With r2SCAN, we obtain for Ba3SrTa2O9 in P-3m1, no. 164 (biaxially strained by -1.6% in the (11-20) plane) a computed band gap E_g of 3.96 eV.

With PBEsol, we obtain for InGa6As2Sb5 in R3m a formation energy of -0.13 eV/atom.

With r2SCAN, we obtain for a sheet of SnPtS4 a mean nearest-neighbour (NN) spacing of 2.426 Å, a distance between the outermost atomic planes of 2.797 Å, a lattice parameter a of 3.607 Å, a b lattice parameter of 6.229 Å and a mean distance between the sulfur site and the 3 closest atoms of 2.481 Å.

With PET-OMAD-S (machine-learned potential), we obtain for K3ClBr2 in P3m1 (P3m1 order with 12% unlike pairs) an E − E(P-6m2 order, 38% unlike pairs) of 0.818 meV per atom.